Computed values

At the DFT-LDA level, Ag substituting for Sn (10-fold site) in Pt2Sn3 (P63/mmc) (16.7% Ag) shows an electronic density of states near the Fermi level (within about 0.4 eV) of 0.352 states/eV per atom.

According to HSE06 hybrid DFT, Co2Ni3Cu2 (Cm) has an electronic density of states near the Fermi level (within about 0.4 eV) of 0.308 states/eV per atom and a maximum site-projected spin moment of 2.298 Bohr magnetons.

According to rev-vdW-DF2, ZrNbGe2Sb2 (P4mm) has an electronic density of states near the Fermi level (within about 0.4 eV) of 0.330 states/eV per atom.

According to DFT (PBEsol), neutral antisite Ge on the Zn sublattice in ZnAu4Ge (Fddd) (36-atom simulation cell) has an electronic density of states near the Fermi level (within about 0.4 eV) of 0.367 states/eV per atom.

According to r2SCAN meta-GGA, a neutral Au-on-Zn antisite (site 3 of 3) in Y2Au4Zn5 (Fmmm) (33-atom cell) has an electronic density of states near the Fermi level (within about 0.4 eV) of 0.353 states/eV per atom.

According to r2SCAN+SOC, the neutral In vacancy in In2ZnSc (Cmcm) (32-atom simulation cell) has an electronic density of states near the Fermi level (within about 0.4 eV) of 0.458 states/eV per atom.

According to HSE06 hybrid DFT, neutral antisite Pd on the Y sublattice (8-fold site) in PdIr2Y3 (Cmmm) (24-atom simulation cell) has an electronic density of states near the Fermi level (within about 0.4 eV) of 0.367 states/eV per atom.

At the vdW-DF2 level, Pd2ZrP2 (P-3m1) shows an electronic density of states near the Fermi level (within about 0.4 eV) of 0.566 states/eV per atom.